First-principles data

[PBEsol+DMFT] (110) MgNi2Al surface (Fm-3m), 4.1 Å film: largest lasting magnetic moment of any d shell in the paramagnetic regime = 0.050 Bohr magnetons, largest instantaneous d-electron local moment = 0.918 Bohr magnetons, QP mass enhancement = 1.242
[DFT (r2SCAN)] Ca6Sn2O (Fm-3m), Pb substituting for Sn (Pb_Sn), 1 in 8: a = 9.840 Å, avg. dopant–NN distance (12 neighbors) = 3.486 Å, lattice volume change on a per-atom basis = 0.211 %
[DFT (r2SCAN)] (001) Nb4Au surface (C2/m), 10.8 Å film: specific surface energy = 2.22 J/m²
[DFT (PBEsol)] MnAs2F12, ultrathin sheet: a = 5.138 Å, b-axis lattice constant = 5.389 Å, thickness t measured between outermost atomic centres = 6.909 Å
[hybrid DFT (HSE06)] Ca3MgLa2Pt4 (C222) (remark: doubtful: it includes the strain energy of another functional's geometry): excess enthalpy over a mechanical mixture of I4/mmm Mg2LaPt2 and I4/mmm Ca2LaPt2 = 6.003 meV atom⁻¹
[DFT (r2SCAN)] Fe2TlS2 (I4/mmm), neutral H interstitial (H_i), 25-atom cell: maximum host-atom displacement Δr_max = 0.234 Å
[PBEsol+D3(BJ)] Sb6S3Se2Te4 (Cm), ultrathin sheet, 1 layer (remark: doubtful): conduction band minimum below the vacuum level = 4.32 eV
[hybrid DFT (HSE06)] FrLiMgTe2 (I-4m2), neutral Mg vacancy, 25-atom cell, from the pure elements (remark: doubtful: it includes the strain energy of another functional's geometry): ΔEf = 4.44 eV
[DFT (r2SCAN)] Ba2CaMg3 (P4/mmm), Hf substituting for Ca (Hf_Ca), 1 in 4: substitution energy = 1.44 eV
[BEEF-vdW] (11-20) CsCO3 surface (R-3c), 11.9 Å film: calculated energy band gap = 0.00 eV
[DFT (r2SCAN)] Li3Tl (Fm-3m), neutral O interstitial (O_i), 32-atom cell: DOS near EF (about ±0.4 eV) = 0.338 states/eV per atom
[hybrid DFT (HSE06)] (100) Pb4CdTe5 surface (C2/m), 11.6 Å film: conduction band minimum below the vacuum level = 3.91 eV
[DFT (r2SCAN)] (110) RhAl8 surface (I4/mmm), 11.9 Å film: mean nearest-neighbor separation = 2.710 Å, z_max − z_min of the slab's atomic positions = 10.12 Å, shortest interatomic distance = 2.683 Å
[vdW-DF2] HfZr4C5 (C2/m): DOS near EF (about ±0.4 eV) = 0.154 states/eV per atom
[hybrid DFT (HSE06)] HgZn5Se3Te3 (Cm), neutral Se vacancy (V_Se) (next to 2 Hg and 2 Zn), 36-atom cell: calculated largest energy gap near the Fermi level = 1.651 eV, calculated energy gap between occupied and unoccupied states = 1.651 eV
[r2SCAN+rVV10] (11-20) MgPbS2 surface (R-3m), 9.7 Å film: conduction band minimum below the vacuum level = 3.44 eV